First-principles data

formula; system; method; remark; atomic spin population (Voronoi partitioning) [electrons]
4H-silicon carbide; Mg_Si-Sc_Si pair, 4H polytype, charge 0, spin 3/2, on the hexagonal site of Si and the quasi-cubic site of Si, about Cs symmetry, nucleus: Si with 4 C at 1.82 to 1.89 Å, 1.82 Å from the atom with the most spin, mean of 2 alike; r2SCAN on HSE06 geometries; the ground state is unsure; 0.002
monoclinic hafnium oxide; Nb_Hf-Sc_Hf pair, charge -1, spin 1/2, about C1 symmetry, nucleus: Hf with 7 O at 2.05 to 2.26 Å, 3.29 Å from the atom with the most spin; PBEsol on HSE06 geometries; -; 0.001